| compound | case | theory | remark | result |
|---|---|---|---|---|
| CH₃ on Ru(101̄5) precovered with 1.8 ethylbenzene molecules per nm² | 1.69 nm² cell, PhEt: ethylbenzene | optB88-vdW//rev-vdW-DF2 | the same calculation in rev-vdW-DF2 missed its lab check on clean surfaces | adsorption energy E_ads (negative = bound) -2.32 eV |
| SiMe3(NMe2) adsorbed on amorphous Si3N4 with 4.3 F and 4.3 NH per nm² | associative (non-dissociative) adsorption at 0.86 nm⁻² | rev-vdW-DF2//r2SCAN+rVV10 | not checked against measurements; one small patch, and a learned potential made the glass; the surface is metastable, as it has a lower form | adsorption energy (negative if bound) -0.70 eV |
| Al(CH3CH(CH2)CH3)3 adsorbed on Al-terminated θ-CuAl2(001) precovered with 1.6 hfac per nm² | 1.83 nm² cell, hfac: hexafluoroacetylacetonate | r2SCAN+rVV10//rev-vdW-DF2 | the same calculation in rev-vdW-DF2 missed its lab check on clean surfaces; the surface itself rearranges; it may split as it lands | adsorption energy E_ads (negative = bound) -0.97 eV |
| TiCpCl3 adsorbed on Al-terminated γ-TiAl(110) precovered with 17.5 Al per nm² | 1.37 nm² cell | optB88-vdW//rev-vdW-DF2 | the same calculation in rev-vdW-DF2 missed its lab check on clean surfaces; an adsorbed state may be short-lived | adsorption energy E_ads (negative = bound) -1.33 eV |
| Ta(NtBu)(NEt2)3 adsorbed on a free monolayer of h-BN | coverage 0.74 per nm², intact | RPBE-D3//r2SCAN+rVV10 | not checked against measurements | adsorption energy (negative if bound) -0.95 eV |
| SiH2Cl2 adsorbed on Si-terminated PtSi(011) (axes b < a < c) precovered with 3.8 CH3 per nm² | A = 1.58 nm² | rev-vdW-DF2 | this method missed its lab check on clean surfaces | adsorption energy E_ads (negative = bound) -0.42 eV; coverage-induced change in adsorption energy from the clean surface (positive if weaker) -0.07 eV |
| AlH₂Br adsorbate on D0₂₃-type ZrAl₃(110), Al termination | - | optB88-vdW//rev-vdW-DF2 | the same calculation in rev-vdW-DF2 missed its lab check | adsorption energy E_ads (negative = bound) -2.15 eV; formation energy relative to Al(s), HBr(g) and H₂(g) -2.53 eV |
| CH₃CHCH₂/IrSi(011) (b < a < c setting, Si-terminated) with 5.1 Cl/nm² preadsorbed | A = 1.57 nm² | r2SCAN+rVV10//rev-vdW-DF2 | the same calculation in rev-vdW-DF2 missed its lab check on clean surfaces | adsorption energy E_ads (negative = bound) -0.71 eV; coverage-induced change in adsorption energy from the clean surface (positive if weaker) 0.72 eV |
| HCOOH(ads) on I-precovered Mo(321) with an I areal density of 5.4 × 10^14 cm⁻² | A = 1.11 nm² | RPBE//rev-vdW-DF2 | the same calculation in rev-vdW-DF2 missed its lab check on clean surfaces; the layer rearranges into a higher form than its reference, and a lower one may exist | adsorption energy E_ads (negative = bound) 0.76 eV; coverage-induced change in adsorption energy from the clean surface (positive if weaker) 1.83 eV |
| CH3CHCH2 adsorbed on Al-terminated Ni2Al3(10-11) | - | r2SCAN+rVV10//rev-vdW-DF2 | the same calculation in rev-vdW-DF2 missed its lab check | adsorption energy E_ads (negative = bound) -1.66 eV; reaction energy of formation from gaseous CH₄ and gaseous H₂ 1.51 eV |
| C₂H₄ on GaN(0001) where each top Ga atom carries either OH (three in four) or H₂O (one in four) | associative (non-dissociative) adsorption at 0.95 nm⁻² | rev-vdW-DF2//r2SCAN+rVV10 | not checked against measurements; the slab has an unscreened polarization field; the surface is metastable, as it has a lower form | adsorption energy (negative if bound) -0.26 eV |
| NH₃(ads) on (Al,Co)-terminated CoAl(110) with Al(CH₃)(ads) already present at 6.6 nm⁻² | A = 0.91 nm² | r2SCAN+rVV10//rev-vdW-DF2 | the same calculation in rev-vdW-DF2 missed its lab check on clean surfaces; the slab's lower magnetic state isn't used | adsorption energy E_ads (negative = bound) -0.46 eV; coverage-induced change in adsorption energy from the clean surface (positive if weaker) 0.67 eV |